| Formula | Space group | System | Theory | Remark | Ionization energy [eV] |
|---|---|---|---|---|---|
| Cd2GeSe4 | #121 | (101) surface plane, 10.5 Å film | HISS | - | 6.78 |
| WV2O6 | P42/mnm | (100) surface, 4.6 Å film | HSE12s | - | 7.53 |
| Mn2PbCl6 | #162 | (11-20) surface plane, 9.7 Å film | r²SCAN | - | 6.43 |
| RhAsS | #198 | (001) surface plane, 11.5 Å film | r2SCAN+D3(BJ) | - | 5.17 |
| Ga2SiSe | #122 | (110) surface plane, 10.0 Å film | optPBE-vdW | - | 5.15 |
| Ga4GeSb2Te | #121 | (100) surface plane, 6.0 Å film | GGA-PBEsol | - | 4.67 |
| Li6AsSb | #187 | (11-20) surface plane, 11.2 Å film | GGA-PBEsol | - | 4.21 |
| In3AsSSe2 | #31 | (100) surface plane, 4.1 Å film | r2SCAN+D3(BJ)-ATM | - | 5.94 |
| BiSb3Se6 | #11 | (010) surface plane, 8.0 Å film | HSE | - | 5.64 |
| In2PSb | #5 | (100) surface plane, 4.4 Å film | HSEsol | doubtful: the k-mesh, or the interpolation on it, may be too coarse | 5.52 |
| GaIn2As2Sb | #119 | (100) surface plane, 6.4 Å film | HSE | - | 4.93 |
| MgHg2S3 | Cmc21 | (100) surface, 18.4 Å film | N12 | - | 5.83 |
| B3N2P | #119 | (100) surface plane, 5.5 Å film | r²SCAN | - | 4.55 |
| HgZn4S2Te3 | Cm | (010) surface, 8.3 Å film | HISS+SOC | - | 6.05 |
| NbSe2Cl2 | #2 | isolated sheet, 2 layers | rev-vdW-DF2 | - | 5.37 |
| MoNaF6 | #225 | (001) surface plane, 4.2 Å film | SOGGA | - | 5.15 |